Calculations on a Zn atom (bonded to 4 O; to 3 O without the defect; 2.73 Å from the defect) at interstitial H (charge -1; as a hydroxyl; nearest metals Ga at 2.3 Å, Zn at 2.3 Å, Zn at 2.6 Å, Zn at 2.7 Å and Zn at 2.8 Å) in amorphous In-Ga-Zn-O (In:Ga:Zn = 1:3:6) with DFT-r2SCAN (remark: such values missed their lab check; a learned potential made the glass; metals trap two of the electrons, and in HSE06 such forms are almost never as stable as charge +1) yield a C_Q (e²qQ/h) of ⁶⁷Zn of -30.7 MHz and an asymmetry parameter of the nuclear quadrupole interaction of 0.19.
Calculations on gaseous VCl3(NHtBu) (name: (tert-butylamido)trichlorovanadium) with PBE0-D3(BJ)//ωB97X-D3(BJ) (remark: not checked against measurements; the double hybrid and the other functionals disagree; the ion is at best metastable) yield an AIE of 8.36 eV.
Calculations on the reaction Ru(hfac)2(CO)2* + O* → Ru(CF3C(O)CC(CF3)O)(hfac)(CO)2* + OH* on Ru(0001) precovered with 5.0 O per nm² (1.59 nm² cell, hfac: hexafluoroacetylacetonate) with optB88-vdW//rev-vdW-DF2 (remark: the same calculation in rev-vdW-DF2 missed its lab check on clean surfaces' barriers; the clean surface's cell may differ in width) yield a difference in gas-referenced transition-state energy between the covered and clean surfaces (covered − clean) of 1.25 eV.
Calculations on an ordered monolayer of the phosphonic acid C8H19O3P (R-PO(OH)2 → RPO3H* + H*, R = octyl, H* on a surface anion) on bare (010) facet of the β polymorph of Ga₂O₃ (surface density 2.91 molecules per nm², 2 in each cell) with BEEF-vdW on rev-vdW-DF2 geometries (remark: not checked against measurements; the uncoated surface has a lower, rebuilt form; protons moved, so the layer isn't quite the equation's product; includes a rearrangement of the surface) yield a per-molecule reaction energy ΔE_r (from the uncoated surface and gaseous reactant, ΔE_r < 0 favorable) of -3.66 eV.